Computed values

When Cd2Mg2SSe3 [P3m1, no. 156] is calculated with r2SCAN, the orientationally averaged effective hole mass (harmonic average) is 0.472 m₀. We ran OFR2 on Al3Ru2Ca [P4/mmm, no. 123] and found that its density of states within about 0.2 eV of the Fermi energy is 0.536 states/eV per atom. When yavapaiite-type HfBaP2O8 is calculated with WC (remark: doubtful: it includes the strain energy of another functional's geometry), the enthalpy of formation is -2.87 eV/atom. When Y3Au3Ag3Al2Ga [Imm2] (+2.4% uniaxial strain along [001]) is calculated with r2SCAN, the volume per atom is 19.6 A^3/atom. When ZnN6 [C2, no. 5] (-1.6% (001) biaxial strain) is calculated with PBEsol, the total energy per atom referenced to zero strain is 1.034 meV atom⁻¹ and the avg. in-plane stress (+ = tension) is -0.732 GPa. When PtCoRuW [Pmmm, no. 47] is calculated with HSE06, the density of states within about 0.2 eV of the Fermi energy is 0.451 states/eV per atom, the spin polarization P close to the Fermi level is 30.18 % and the largest single-site spin moment (m_max) is 2.021 μB. We ran r2SCAN on calcium thioaluminate [I422, no. 97] (remark: without LO-TO splitting) and found that its maximum zone-center phonon frequency (no LO-TO splitting) is 521 cm⁻¹. We ran HSE06 on Mo2W [P-1, no. 2] and found that its theoretical energy band gap is 0.00 eV. When Ga4NP2As [I-42m, no. 121] (under +1.8% shear between [110] and [001]) is calculated with r²SCAN+rVV10, the theoretical direct gap Eg,dir is 1.075 eV. When AlMo [Cm, no. 8] (cell parameters taken from VAl) is calculated with PBEsol, the theoretical energy band gap is 0.00 eV. We ran SevenNet-0 (machine-learned potential) on InGeAlTe3 [P3m1, no. 156] and found that its single-crystal elastic constant C44 is 20.11 GPa, its Poisson's ratio (Voigt–Reuss–Hill average) is 0.276, its longitudinal sound velocity vl (polycrystalline) is 3.104 km s⁻¹, its shear sound speed (polycrystalline) is 1.727 km s⁻¹ and its θD from elastic constants is 185.3 K. When ilmenite-type ZnSiO3 [R-3] is calculated with LDA+U, the mean electronic dielectric constant ε∞ is 3.701, the polarization-averaged long-wavelength refractive index is 1.924 and the Δn (ne − no) is 0.032. Experimentally, ZnSiO3 (amorphous) has a refractive index of 1.65 (at 589 nm).